Formula	Case	Method	Remark	Result
amorphous In-Ga-Zn oxide (In:Ga:Zn = 5:1:3)	O atom (bonded to 3 In; 3.51 Å from the defect) at an O vacancy with one H 2.4 Å away (charge -1; as H on metal; the missing O was bonded to 2 In, 1 Ga and 1 Zn; the metals nearest to the vacant site are In at 1.5 Å, In at 1.8 Å, Zn at 2.6 Å, Ga at 2.9 Å and Zn at 3.7 Å)	LAK on r2SCAN geometries	such values missed their lab check; a learned potential made the glass; it may ionize in a larger cell; metals trap two of the electrons, and in HSE06 such forms are almost never as stable as charge +1	¹⁷O quadrupolar coupling constant C_Q 5.15 MHz
amorphous mixed oxide of indium, gallium and zinc in the atomic proportions 3:1:1	O atom (neighbours Zn at 1.91 Å (which has 4 O), In at 2.08 Å (5 O), In at 2.15 Å (5 O); 2.53 Å from the defect) at interstitial H (charge -1; as H on metal; nearest metals In at 1.9 Å, In at 2.2 Å, Ga at 2.8 Å, Zn at 2.9 Å and In at 2.9 Å)	r2SCAN meta-GGA	such values missed their lab check; a learned potential made the glass; usually not the lowest form at this charge	¹⁷O quadrupolar coupling constant C_Q 4.58 MHz; quadrupolar asymmetry parameter ηQ 0.42
amorphous mixed oxide of indium, gallium and zinc in the atomic proportions 10:1:1	O atom (bonded to 4 In; 2.84 Å from the defect) at an O vacancy (charge +2; the missing O was bonded to 3 In and 1 Ga; nearest metals Ga at 2.0 Å, In at 2.3 Å, In at 2.4 Å, In at 2.9 Å and In at 3.5 Å)	HSE06 on r2SCAN geometries	such values missed their lab check; a learned potential made the glass; includes a lasting rearrangement of the glass	¹⁷O quadrupolar coupling constant C_Q 1.76 MHz
amorphous In-Ga oxide (In:Ga = 1:2)	O atom (bonded to 3 In and 2 Ga; to 2 In and 2 Ga without the defect; 3.90 Å from the defect) at an O vacancy (charge +2; the missing O was bonded to 1 In and 2 Ga; nearest metals Ga at 2.1 Å, Ga at 2.2 Å, In at 2.9 Å, In at 3.3 Å and Ga at 3.4 Å)	HSE06 on r2SCAN geometries	such values missed their lab check; a learned potential made the glass	¹⁷O quadrupolar coupling constant C_Q 2.05 MHz
amorphous mixed oxide of indium, gallium and zinc in the atomic proportions 1:4:1	O atom (bonded to 2 Ga and 1 Zn; 3.29 Å from the defect) at interstitial H (charge -1; as H on metal; nearest metals Ga at 1.6 Å, Zn at 1.8 Å, Ga at 2.8 Å, Ga at 2.9 Å and Ga at 3.0 Å)	HSE06 on r2SCAN geometries	such values missed their lab check; a learned potential made the glass; usually not the lowest form at this charge	¹⁷O quadrupolar coupling constant C_Q 5.15 MHz
amorphous In-Ga-Zn oxide (In:Ga:Zn = 1:3:6)	O atom (bonded to 2 In and 1 Ga; 3.08 Å from the defect) at an O vacancy holding one H (charge -1; as H on metal; the missing O was bonded to 1 In, 1 Ga and 2 Zn; nearest metals Zn at 1.5 Å, Ga at 1.7 Å, Zn at 2.0 Å, In at 2.6 Å and Ga at 3.5 Å)	LAK on r2SCAN geometries	such values missed their lab check; a learned potential made the glass; metals trap two of the electrons, and in HSE06 such forms are almost never as stable as charge +1	¹⁷O quadrupolar coupling constant C_Q 1.93 MHz
a-InZnO (In:Zn = 1:2)	O atom (bonded to 4 Zn; to 1 In and 3 Zn without the defect; 3.13 Å from the defect) at an O vacancy (charge +2; the missing O was bonded to 2 In and 2 Zn; nearest metals In at 2.4 Å, Zn at 2.5 Å, Zn at 2.7 Å, In at 2.8 Å and Zn at 2.9 Å)	r2SCAN meta-GGA	such values missed their lab check; a learned potential made the glass; includes a lasting rearrangement of the glass	¹⁷O quadrupolar coupling constant C_Q 5.20 MHz; quadrupolar asymmetry parameter ηQ 0.46
a-InGaO (In:Ga = 1:5)	O atom (bonded to 1 In and 2 Ga; 3.72 Å from the defect) at an O vacancy holding two H (charge +2; as one H on metal and a hydroxyl; the missing O was bonded to 1 In and 2 Ga; nearest metals Ga at 1.8 Å, Ga at 1.9 Å, In at 2.5 Å, Ga at 3.2 Å and Ga at 3.6 Å)	r2SCAN meta-GGA	such values missed their lab check; a learned potential made the glass	¹⁷O quadrupolar coupling constant C_Q 5.40 MHz; quadrupolar asymmetry parameter ηQ 0.32
a-InGaO (In:Ga = 2:1)	O atom (bonded to 2 In and 1 Ga; 3.70 Å from the defect) at interstitial H (charge +1; as a hydroxyl; nearest metals Ga at 2.4 Å, In at 2.6 Å, Ga at 2.7 Å, In at 2.7 Å and Ga at 2.8 Å)	r2SCAN meta-GGA	such values missed their lab check; a learned potential made the glass	¹⁷O quadrupolar coupling constant C_Q 5.96 MHz; quadrupolar asymmetry parameter ηQ 0.07
a-In2O3	O atom (bonded to 4 In; to 3 In without the defect; 3.76 Å from the defect) at interstitial H (charge -1; as a hydroxyl; nearest metals In at 2.5 Å, In at 2.6 Å, In at 2.7 Å, In at 2.8 Å and In at 2.9 Å)	LAK on r2SCAN geometries	such values missed their lab check; a learned potential made the glass; it may ionize in a larger cell; metals trap two of the electrons, and in HSE06 such forms are almost never as stable as charge +1; includes a lasting rearrangement of the glass	¹⁷O quadrupolar coupling constant C_Q 2.87 MHz
amorphous mixed oxide of indium, gallium and zinc in the atomic proportions 3:2:1	O atom (bonded to 4 In; 2.68 Å from the defect) at an O vacancy with one H 2.8 Å away (charge -1; as H on metal; the missing O was bonded to 4 In; the metals nearest to the vacant site are In at 1.7 Å, In at 2.0 Å, In at 2.2 Å, In at 2.4 Å and Ga at 3.4 Å)	LAK on r2SCAN geometries	such values missed their lab check; a learned potential made the glass; it may ionize in a larger cell; metals trap two of the electrons, and in HSE06 such forms are almost never as stable as charge +1	¹⁷O quadrupolar coupling constant C_Q 2.55 MHz
a-InZnO (In:Zn = 2:1)	O atom (neighbours In at 2.21 Å (which has 5 O), In at 2.29 Å (5 O), In at 2.31 Å (5 O), In at 2.39 Å (5 O); 1.84 Å from the defect) at an O vacancy (charge +2; the missing O was bonded to 4 In and 1 Zn; nearest metals In at 2.3 Å, In at 2.3 Å, Zn at 2.4 Å, In at 2.4 Å and In at 2.5 Å)	r2SCAN meta-GGA	such values missed their lab check; a learned potential made the glass	¹⁷O quadrupolar coupling constant C_Q -1.69 MHz; quadrupolar asymmetry parameter ηQ 0.74
a-GaZnO (Ga:Zn = 1:1)	O atom (bonded to 2 Ga and 1 Zn; 2.78 Å from the defect) at an O vacancy holding two H (charge 0; as two H on metals; the missing O was bonded to 2 Ga and 1 Zn; nearest metals Ga at 1.8 Å, Ga at 1.9 Å, Zn at 2.4 Å, Zn at 2.6 Å and Ga at 3.4 Å)	r2SCAN meta-GGA	such values missed their lab check; a learned potential made the glass; includes a lasting rearrangement of the glass	¹⁷O quadrupolar coupling constant C_Q 3.91 MHz; quadrupolar asymmetry parameter ηQ 0.57
amorphous In-Ga oxide (In:Ga = 1:1)	O atom (bonded to 3 Ga at 1.89 to 1.98 Å), defect-free, quenched sample 7	r2SCAN meta-GGA	such values missed their lab check; a learned potential made the glass	¹⁷O quadrupolar coupling constant C_Q 6.02 MHz; quadrupolar asymmetry parameter ηQ 0.40
a-InZnO (In:Zn = 5:1)	O atom (bonded to 3 In and 1 Zn at 2.11 to 2.19 Å), pristine structure from quench run 3	HSE06 on r2SCAN geometries	such values missed their lab check; a learned potential made the glass	¹⁷O quadrupolar coupling constant C_Q -1.19 MHz
amorphous mixed oxide of indium, gallium and zinc in the atomic proportions 2:3:1	O atom (bonded to 3 Ga; 3.74 Å from the defect) at an O vacancy with one H 2.0 Å away (charge -1; as H on metal; the missing O was bonded to 1 In and 2 Ga; the metals nearest to the vacant site are In at 1.5 Å, Ga at 2.0 Å, Ga at 2.6 Å, Zn at 3.3 Å and Ga at 3.4 Å)	r2SCAN meta-GGA	such values missed their lab check; a learned potential made the glass; it may ionize in a larger cell; metals trap two of the electrons, and in HSE06 such forms are almost never as stable as charge +1	¹⁷O quadrupolar coupling constant C_Q 4.82 MHz; quadrupolar asymmetry parameter ηQ 0.37